Simulation summary

β-Si3N4(0001) with 6.0 NH2 and 6.0 NH per nm², Si atom (in a molecule with no bond to the surface; bonded to 2 H and 2 N) of intact adsorbed SiH2(NHtBu)2, coverage 0.67 per nm² / PBEsol ΔSCF on r2SCAN+rVV10 geometries (remark: its lab check passed, but had no case like this) / Si 2p3/2 core-level binding energy (CLBE, from the surface's pre-adsorption vacuum level, aligned to one measured peak): 105.08 eV / ΔBE(Si 2p3/2) vs. the substrate peak: 0.53 eV
CH$_4$ on clean α-Al$_2$O$_3$(1-102), molecular adsorption, coverage 0.82 nm⁻² / r2SCAN+rVV10 / binding energy to the surface (negative if bound): -0.31 eV
gallium nitride (GaN), (P$_\text{N}$–Be$_\text{i}$) defect complex, q = +2 / r²SCAN (remark: such values missed their lab check) / initial-state N 1s BE shift vs. the perfect crystal (avg. of 2 atoms, 2.1 Å from defect center): 1.41 eV / initial-state N 1s BE shift vs. the perfect crystal (avg. of 2 atoms, 2.8 Å from defect center): 0.78 eV / N 1s E$_B$(defective) − E$_B$(pristine) in the initial-state picture for an atom 2.9 Å from the defect centre: 1.41 eV / N 1s E$_B$(defective) − E$_B$(pristine) in the initial-state picture for an atom 4.2 Å from the defect centre: 0.56 eV
gallium antimonide (GaSb) in F-43m, tensile loading in the [221] direction, uniaxial stress state / r²SCAN / volumetric strain at a tensile strain of 15%: 8.9 % / volumetric strain at a tensile strain of 17.5%: 10.2 % / volumetric strain at a tensile strain of 20%: 11.5 % / volumetric strain at a tensile strain of 21.2%: 11.9 % / volumetric strain at a tensile strain of 22.5%: 13.7 %
gaseous POCl3, name: phosphoryl chloride / binary-encounter-Bethe (BEB) theory on G0W0 levels//ωB97X-D3(BJ) (remark: not checked against measurements) / electron energy at the peak of the ionisation cross section: 76 eV
monoclinic gallium oxide, (Al$_\text{Ga}$–Mg$_\text{Ga}$) defect complex, net charge -1, at the Ga lattice position having 6 O atoms 1.94 to 2.08 Å away / r²SCAN / net atomic charge from Bader analysis for one O atom 1.2 Å from the center of the defect: -1.46 e / net atomic charge from Bader analysis for one O atom 1.4 Å from the center of the defect: -1.42 e / net atomic charge from Bader analysis for one O atom 2.4 Å from the center of the defect: -1.39 e / average net Bader charge of 2 oxygen atoms at a distance of 2.5 Å from the defect centre: -1.36 e / net atomic charge from Bader analysis for one O atom 2.6 Å from the center of the defect: -1.35 e / net atomic charge from Bader analysis for one Ga atom 2.7 Å from the center of the defect: 1.99 e
amorphous InGaZnO$_4$ surface with 6.9 OH groups per nm², band of the Ga-O stretch of OH bonded to Ga (one mode per cell) at the reacting site before the step O-Si(SiCl3)Cl2* + H2O → O-Si(SiCl3)Cl(OH)* + HCl (earlier: Si2Cl6 binds at O-H and loses Cl as HCl; SiCl3 = trichlorosilyl), in-plane cell area of 1.2 nm² / PBEsol (remark: such values missed their lab check in r2SCAN+rVV10; one small patch, and a learned potential made the glass) / harm. freq.: 602 cm^-1
product complex of the gas-phase abstraction Rh(MeCp)(chd) + O → Rh(cyclo[CH2CHCHCHCHCH])(MeCp) + OH, triplet; chd: 1,3-cyclohexadiene / ωB97X-D3(BJ) / ΔS with respect to the free reactants at 298 K and 1 bar: -112.1 J/(mol K) / d(Rh–O) of the additional bond between the reactants: 1.94 angstrom / Mayer bond order for the additional inter-reactant Rh-O bond: 0.86 / net Hirshfeld charge on the first reactant moiety: 0.42 e / N$_α$ − N$_β$ on the first reactant fragment: 1.86
pristine m-ZrO$_2$(-111), ordered monolayer of the carboxylic acid C8H8O2 (R-COOH → RCOO* + H*, R = benzyl, H* on a surface anion), 4.51 molecules per square nanometre, with 2 in the computational cell / rev-vdW-DF2 (remark: this kind of calculation missed its lab check; such changes were mostly too negative) / change in work function after coating, taken as the vacuum-level step with band bending neglected: -0.77 eV
baddeleyite-type hafnium oxide, (Y$_\text{Hf}$–Zr$_\text{Hf}$) defect complex, charge 0, spin 1/2, about C1 symmetry, nucleus: Y with 7 O at 2.16 to 2.37 Å, part of the defect, 2.37 Å from the atom with the most spin / r2SCAN on HSE06 geometries (remark: the isotropic part lacks core polarization) / isotropic hyperfine constant a of yttrium-89: 2.86 MHz / ⁸⁹Y dipolar hyperfine coupling constant T (A∥ = A$_{iso}$ + 2T): -0.07 MHz
Ge on Hf's site near the interface of monoclinic HfO2(001) on amorphous SiO2, site bonded to 7 O atoms, 0.5 Å on the monoclinic HfO$_2$ side of interface 2 / HSE06 (remark: one site in one model; this method missed its lab check) / thermodynamic transition level ε(0/-2) referenced to the valence band maximum of monoclinic HfO$_2$: 4.17 eV / (0/-2) charge transition level below the CBM of monoclinic HfO$_2$: 1.51 eV / E(0/-2) − E$_V$, with E$_V$ of amorphous SiO$_2$: 4.78 eV / thermodynamic transition level (0/-2), energy below the conduction band minimum of amorphous SiO$_2$: 2.69 eV
clean MgO(100) slab, band of the rock of CH3 bonded to N (the 3rd highest in wavenumber of 3 such; 2 modes per cell) at the reacting site after the step SiMe3(NMe2) → SiMe3* + NMe2*, in-plane cell area of 1.4 nm² / r2SCAN+rVV10 (remark: not checked against measurements; the product may have lower forms) / IR intensity per cell with the field normal to the surface: 0.0 km/mol
SiH(CH$_3$)$_3$(a) → SiH(CH$_3$)$_2$(a) + CH$_3$(a) on bromine-precovered molybdenum (110) at 5.3 Br nm⁻², in-plane cell area 1.12 nm² / harmonic transition-state theory on RPBE//rev-vdW-DF2 (remark: the layer rearranges into a higher form than its reference, and a lower one may exist; any barrier to entering the layer is left out; only an estimate, as no saddle converged; may be too fast, as any rise to the separated fragments isn't counted) / log10 of the probability of reaction per impinging gas molecule at 300 °C, provided the layer does not block it: -22.9
titanium monosilicide (TiSi) in Pnma, point defect La$_\text{Si}$, chemical potentials bounded by the elemental phases or spontaneous vacancy formation, competing compounds not considered / RPBE on r2SCAN geometries (remark: not checked against measurements) / solution energy of La under Ti-rich conditions, relative to bulk La: 3.46 eV / solution energy of La under Si-rich conditions, relative to bulk La: 4.94 eV
additional tin atom in an amorphous SiBCN matrix containing 8% hydrogen, in charge state +4, E$_F$ = (E$_{VBM}$ + E$_{CBM}$)/2, averaged over the most favourable site per cell / PBEsol on r2SCAN geometries (remark: not checked against measurements; the glass is a bond-switching model; the guest binds to a flaw of the glass in some cells; the glass settled further in some cells) / insertion energy relative to bulk Sn: 4.36 eV / solution energy relative to an isolated Sn atom: 0.79 eV
Ga-Zn-O in the amorphous phase (Ga:Zn at. ratio 5:1), Zn atom (neighbours O at 1.90, 1.93, 1.95 and 2.36 Å; H at 1.74 Å; nearest metal Ga at 2.96 Å; 1.74 Å from the defect) at an O vacancy holding two H (charge +1; as two H on metals; the missing O was bonded to 2 Ga and 1 Zn; nearest metals Ga at 1.8 Å, Ga at 2.2 Å, Zn at 2.3 Å, Ga at 2.9 Å and Ga at 3.2 Å) / HSE06 on r2SCAN geometries (remark: a learned potential made the glass; the structure isn't a minimum in HSE06; the isotropic part lacks core polarization; this form is never the stable one in HSE06) / isotropic ⁶⁷Zn hyperfine coupling constant: -34.9 MHz / principal ⁶⁷Zn HFCC (smallest in magnitude): -10.1 MHz / ⁶⁷Zn hyperfine principal value (intermediate in magnitude): -45.2 MHz / ⁶⁷Zn hyperfine principal value (largest in magnitude): -49.4 MHz